[HSE] molybdenite (MoS2) [P6_3/mmc], antimony on the sulfur site: distance from the Sb atom to its nearest neighbour, Mo (charge -1) = 2.69 Å, displacement of the Sb atom from the lattice site (charge -1) = 0.35 Å